Computed values

Formula, Symmetry, Case, Method, Remark, Result
hexagonal LiAg3, P63/mmc, "(0001) biaxial strain, ε_∥ = +3%", DFT-PBE, doubtful, density of states within about 0.4 eV of the Fermi energy 0.254 states/eV per atom
monoclinic FeCo2Ni2Pd3, Pm, -, DFT-PBEsol, -, density of states within about 0.4 eV of the Fermi energy 1.121 states/eV per atom; spin polarization ratio near the Fermi energy -60.47 %; highest spin magnetic moment among all atomic sites 2.871 μB; mixing enthalpy with respect to Pm FeCo2Ni5 and Pm FeCo2Pd5 27.31 meV atom⁻¹
monoclinic Hf2Ti4C3N3, C2, -, DFT-r2SCAN, -, density of states within about 0.4 eV of the Fermi energy 0.295 states/eV per atom
Ge, P63/mmc, -, DFT (LDA), doubtful, density of states within about 0.4 eV of the Fermi energy 0.451 states/eV per atom
NiSbS, P213, -, DFT-PBEsol, -, density of states within about 0.4 eV of the Fermi energy 0.457 states/eV per atom
cubic W3GaN, Pm-3m, "S dopant on a N site, x_S = 14.3%", DFT-PBEsol, -, density of states within about 0.4 eV of the Fermi energy 0.450 states/eV per atom
rhombohedral TiHfCN, R3m, -, DFT-r2SCAN, doubtful, density of states within about 0.4 eV of the Fermi energy 0.220 states/eV per atom
Sr2HfRuO6, I4/m, "Cl substituting for O (6-fold site), 8.33% Cl", DFT-r2SCAN, "doubtful: the average over energy may be far from the value at the Fermi level itself, and can even change the other way", density of states within about 0.4 eV of the Fermi energy 0.222 states/eV per atom; spin polarization ratio near the Fermi energy -93.16 %
NbNi3, Pmmn, "Fe substituting for Nb, 1 in 8", DFT-r2SCAN, -, density of states within about 0.4 eV of the Fermi energy 0.655 states/eV per atom; spin polarization ratio near the Fermi energy -6.01 %; net spin magnetic moment per cell 4.368 μB; highest spin magnetic moment among all atomic sites 3.227 μB
Ca3ZnCu2O6, P2/m, "N substituting for O (site 3 of 4), 8.33% N", DFT-PBE, -, density of states within about 0.4 eV of the Fermi energy 0.267 states/eV per atom
trigonal SnSi2Ge3, P3m1, "Ta dopant on a Sn site, on 1 of 4 sublattice sites", DFT-PBE, -, density of states within about 0.4 eV of the Fermi energy 0.184 states/eV per atom
ZrMoS4, Pmma, -, vdW-DF-cx, -, density of states within about 0.4 eV of the Fermi energy 0.556 states/eV per atom